First-principles data

crystal; space group; system; method; result
tetragonal Ti2Zn2In; I4/mmm, #139; -; r²SCAN; theoretical energy band gap 0.00 eV
rhombohedral ordered Sr0.5Ca0.5Te; R-3m, #166; -; r²SCAN; atomic volume 35.0 Å³ per atom
rhombohedral Hf3NbCo8; R3m, #160; -; r²SCAN; enthalpy of formation -0.20 eV/atom
orthorhombic Ti5Nb3; Pmm2, #25; -; r²SCAN; B0 120 GPa
L12 TaRh3; Pm-3m; -; r²SCAN; "shear elastic modulus 165 GPa; tensile modulus 416 GPa"
TaAsTe; Immm; -; r2SCAN+rVV10; "mass density 10.15 g/cm3; energy relative to competing phases 88 meV atom⁻¹; cohesive energy (E_coh) 5.04 eV/atom; N(EF) 0.44 per eV per atom"
hexagonal Ta2Ni3Ga; P63/mmc, #194; (10-10) surface; r²SCAN; γ_surf 2.50 J/m^2
tetragonal TiCr2Ni9; I4/mmm, #139; -; r²SCAN; "shear elastic modulus 103 GPa; tensile modulus 263 GPa"
Al2SiS; I-42d; -; r2SCAN+rVV10; B0 73 GPa
monoclinic MnFeSi2; P21, #4; (011) surface; r²SCAN; γ_surf 1.83 J/m^2
tetragonal PdTl2; I4/mcm, #140; -; r²SCAN; magnetization M 0.00 Bohr magnetons per atom
NaLaTiO4; P4/nmm; -; the RPA on the volume (on PBEsol's orbitals); RPA equilibrium volume 13.19 Å³ per atom